{"compound": "PSG with a 1:8 P:Si atomic ratio (modeled as Si32P4O74)", "system": "reaction Si-O + HBr → Si-Br + H-O of one molecule with one Si-O bond, at one 1.63 Å bond picked for a low product, with the attacked Si bonded to 4 O, and the leaving O to 2 Si at an angle of 137° to the bond, in the product", "method": "r2SCAN+rVV10", "remark": "the glass is a bond-switching model", "distance from the attacked Si to the leaving O [Å]": 3.27, "distance from the attacked Si to the molecule's Br [Å]": 2.19, "distance from the molecule's Br to the transferred H [Å]": 5.15, "distance from the leaving O to the transferred H [Å]": 0.97}
{"compound": "3C-silicon carbide", "space_group": "F-43m", "system": "Se_C, 1×10²⁰ cm⁻³ of defects in the +2 charge state, neglecting phonon-carrier scattering", "method": "r2SCAN + T-matrix and Boltzmann transport", "remark": "this method missed its lab check on dopants that give free carriers; may not be converged in the phonon mesh", "lattice thermal conductivity at 300 K (with only the defect's mass change) [W/(m K)]": 230}
{"compound": "gaseous GaCp", "system": "name: (cyclopentadienyl)gallium", "method": "ωB97M-V//ωB97X-D3(BJ)", "change in the cation's energy on relaxing from the neutral's geometry [eV]": -0.56}
{"compound": "hydroxyl-covered monoclinic HfO2(-111) with OH densities of 2.3 nm⁻² (terminal) and 2.3 nm⁻² (bridging)", "system": "Si atom (in C3H9Si; bonded to 3 C, and to O of the surface) of reacted SiMe3Cl (split into C3H9Si (on O) and Cl (on Hf)), areal coverage of 0.76 per square nanometer", "method": "PBEsol ΔSCF on r2SCAN+rVV10 geometries", "remark": "not checked against measurements; other products may be lower", "core-level Si 2p3/2 binding-energy shift (relative to Si bonded to 3 C and Cl in gaseous SiMe3Cl) [eV]": -0.69}
{"compound": "a (100) superlattice of rutile TiO2 and ZrO2", "system": "2 and 1 cation planes in turn, stress-free, space group Pnn2, the ideal rutile cell's axes", "method": "r2SCAN+rVV10", "remark": "not checked against measurements; the rutile cell can't hold a distortion that may lower it; undoped rutile TiO2 comes out much too soft", "mean polar displacement of Ti along a [Å]": 0.000, "mean polar displacement of Ti along b [Å]": 0.000, "mean polar displacement of Ti along c [Å]": 0.165}
{"compound": "monoclinic Al7BN8", "space_group": "Cm", "system": "substitutional vanadium on the Al site, ordered alloy, Wyckoff position 4b, coordinated by 4 N at an average distance of 1.90 Å", "method": "DFT-HSE06", "distance from the V atom to its nearest neighbour, N (charge -1) [Å]": 2.02, "displacement of the V atom from the lattice site (charge -1) [Å]": 0.21, "distance from the V atom to its nearest neighbour, N (charge -2) [Å]": 2.02, "displacement of the V atom from the lattice site (charge -2) [Å]": 0.30}
{"compound": "c-boron nitride", "system": "O_N, charge 0, spin 1/2, about Td symmetry, nucleus: N with 4 B at 1.56 Å, 2.92 Å from the atom with the most spin, mean of 24 alike", "method": "r2SCAN on HSE06 geometries", "remark": "this charge is never the stable one; may not be the lowest state of this charge; not fully relaxed; the cell is far too small for this state; in a test radical the isotropic part was over 25% off the all-electron value", "isotropic ¹⁴N hyperfine coupling a [MHz]": 1.45, "axial ¹⁴N hyperfine coupling b (A∥ = a + 2b) [MHz]": -0.02}
{"compound": "Cl_i defect in amorphous In-Ga-Zn oxide, cation ratio In:Ga:Zn = 2:1:2", "system": "where the charge -1 state is a chloride ion with Cl bound to one Zn at 2.26 Å and one Ga at 2.37 Å, Fermi energy at the conduction band edge, relative to half a Cl2 molecule", "method": "HSE06 (relaxed in HSE06)", "remark": "a learned potential made the glass; not checked against measurements; one site in one model; includes a lasting rearrangement of the glass", "formation energy (charge -1) [eV]": -0.27}
{"compound": "gaseous HCHO", "system": "name: formaldehyde", "method": "r2SCAN-D4//ωB97X-D3(BJ)", "remark": "this method's mean absolute error is over its lab check's limit", "vertical ionization energy [eV]": 10.67}
{"compound": "Mo(110) with one threefold-site O atom per two top-layer Mo atoms (2×1 periodicity)", "system": "surface Mo atom (bonded to 2 O and 10 Mo, and to O of the adsorbate; 1.1 Å below the adsorbate-free surface's top heavy atom) beside intact adsorbed acetylacetone (enol), areal coverage of 0.89 per square nanometer", "method": "RPBE ΔSCF on r2SCAN+rVV10 geometries", "remark": "its lab check passed, but had no case like this; at best metastable, as a reacted form is lower", "core-level Mo 3d5/2 binding energy (from the Fermi level, calibrated to one measured line) [eV]": 228.36, "core-level Mo 3d5/2 binding-energy shift (relative to the substrate's own line) [eV]": 0.46}
{"compound": "clean TiSi2(001) with the C54 structure", "system": "reaction BuSH → SBu* + H* (by S-H scission; BuSH = butanethiol), 1.57 nm² supercell, gas pressure 10 Pa", "method": "transition-state theory on rev-vdW-DF2//r2SCAN+rVV10", "remark": "this method missed its lab check on sticking probabilities; the slab has a lower form", "Arrhenius activation energy of the reaction from the adsorbed state (250 °C) [eV]": 0.19, "log10 of the rate constant of the reaction from the adsorbed state in s⁻¹ (250 °C)": 11.1, "log10 of the reverse rate constant in s⁻¹ (250 °C)": 4.2, "log10 of the reaction probability per collision (250 °C)": 0.0}
{"compound": "vapor-phase conversion of Pt(CH3)2(CO) into Pt(SiH3)2(CH3)2(CO) via Si2H6 oxidative addition", "method": "transition-state theory with Eckart tunneling on ωB97M-V//ωB97X-D3(BJ)", "remark": "this method missed its lab check on rates; overstated, as the saddle lies below the reactants; may be far slower at low pressure", "log10 of the rate constant in cm³ molecule⁻¹ s⁻¹ (100 °C, high-pressure limit)": -9.5, "log10 of the rate constant in cm³ molecule⁻¹ s⁻¹ (200 °C, high-pressure limit)": -10.0, "log10 of the rate constant in cm³ molecule⁻¹ s⁻¹ (300 °C, high-pressure limit)": -10.7, "log10 of the rate constant in cm³ molecule⁻¹ s⁻¹ (400 °C, high-pressure limit)": -11.3}
{"compound": "5-layer stack of MoS2 in AbA CaC AbA BaB AbA stacking", "system": "stacking listed bottom to top, anions in uppercase", "method": "r2SCAN+rVV10", "lattice constant (fixed at the lone layer's) [Å]": 3.171}
{"compound": "gaseous MgH(NHMe)", "system": "name: hydrido(methylamido)magnesium", "method": "ωB97M-V without VV10//ωB97X-D3(BJ)", "dipole moment [D]": 0.64}
{"compound": "the reaction Ir(CH2CHCH2)2(CH2CHCH)* → Ir(CH2CHCH2)2* + CH2CHCH* on Ir(211)", "method": "harmonic transition-state theory on rev-vdW-DF2", "remark": "this method missed its lab check on barriers", "log10 of the forward rate constant in s⁻¹ (200 °C)": 11.0, "log10 of the forward rate constant in s⁻¹ (300 °C)": 11.4, "log10 of the forward rate constant in s⁻¹ (400 °C)": 11.7, "log10 of the backward rate constant in s⁻¹ (300 °C, per site at unit coverages)": 4.7}
{"compound": "coherent rutile TiO2/GeO2 multilayer with periodic (101) stacking", "system": "1/1 cation-layer stacking, stress-free", "method": "r2SCAN+rVV10", "remark": "not checked against measurements", "energy relative to 0.5 rutile TiO2 + 0.5 rutile GeO2 [meV per formula unit]": 115.2}
{"compound": "anatase cell of 8 TiO2 units with 5 of its titanium atoms replaced by germanium", "system": "P2, one SQS relaxed to σij = 0, ideal anatase frame with a ≤ b, single domain, 0 K, constant strain", "method": "r2SCAN+rVV10 with PBEsol's Born charges and ε∞", "remark": "this method missed its lab check", "mean static permittivity": 16.7, "static permittivity along a": 18.2, "static permittivity along b": 18.2, "static permittivity along c": 13.6}
{"compound": "perovskite SrTiO3/BaTiO3 (110) superlattice", "system": "alternating slabs of 3 and 1 cation planes, mechanically free, Pm", "method": "r2SCAN+rVV10", "remark": "not checked against measurements", "largest displacement of O from its ideal site [Å]": 0.06}
{"compound": "gaseous SnHEt3⁺", "system": "doublet, cation of: triethylhydridotin", "method": "ωB97X-D3(BJ)", "Hirshfeld charge on the Sn atom [e]": 0.61, "Hirshfeld charge on the lone H on the central Sn [e]": -0.05, "least positive Hirshfeld charge on one ethyl ligand [e]": 0.05, "most positive Hirshfeld charge on one ethyl ligand [e]": 0.34, "Hirshfeld spin population on the Sn atom": 0.18, "Hirshfeld spin population on the lone H on the central Sn": 0.01}
{"compound": "ferroelectric orthorhombic (Pca2_1) Hf0.5Zr0.5O2(001) sandwiched between short-circuited Si-terminated CoSi2(001) electrodes", "system": "8 cation planes thick, ordered alloy, fluorite-type CoSi2 strained to fit the film, abrupt single-domain model, polarization counted from cubic fluorite, with 1 O removed for each outermost cation at its top interface, at the top electrode", "method": "r2SCAN+rVV10", "remark": "this method missed its lab check; the electrode is strained by up to 5.1%; includes any change in the interface's bonding", "change in the electron barrier on polarization switching (pointing away from the electrode minus toward it) [eV]": 1.13, "change in the electron barrier on polarization switching (pointing away from the electrode minus toward it, scaled to a thick film) [eV]": 1.27, "effective screening length [Å]": 0.102}
{"compound": "Mg on the Mo site at the (112)[1-10] symmetric tilt grain boundary in C11b MoSi2", "system": "on the most open Mo site of the GB, 1 solute/0.82 nm²", "method": "DFT-r2SCAN", "remark": "not checked against measurements", "segregation energy from a substitutional site in bulk MoSi2 (negative if bound) [eV]": -1.42}
{"compound": "hexagonal niobium nitride (NbN)", "space_group": "P-6m2", "system": "vacancy-mediated migration of Mo, substitutional on the Nb site, paired with V_Nb", "method": "optB86b-vdW on r2SCAN geometries", "remark": "the same calculation in r2SCAN missed its lab check", "activation energy of diffusion at a fixed vacancy concentration [eV]": 3.14}
{"compound": "ZB indium arsenide", "system": "B_As, charge state -2, free-carrier scattering neglected", "method": "HSE06 (partly with r2SCAN force constants) + T-matrix and Boltzmann transport", "remark": "the same calculation in r2SCAN missed its lab check on dopants that give free carriers; the defect's scattering is probably a little low", "threshold defect concentration (lowering the lattice thermal conductivity at 300 K by 10%) [cm⁻³]": 2.9e+19, "threshold defect concentration (lowering the lattice thermal conductivity at 300 K by 50%) [cm⁻³]": 4.9e+20}
{"compound": "α-cristobalite SiO2(101) terminated by 4.9 non-geminal single silanol groups per nm²", "system": "reaction O-H* + SiMe2(NMe2)2 → O-SiMe2(NMe2)* + HNMe2 (first ligand exchange), A = 1.63 nm² per surface cell", "method": "rev-vdW-DF2//r2SCAN+rVV10", "remark": "r2SCAN+rVV10 missed its lab check on barriers; a higher saddle may lie on the way", "activation barrier (from the adsorbed state) [eV]": 0.51, "transition-state energy (relative to the separated reactants) [eV]": -0.40}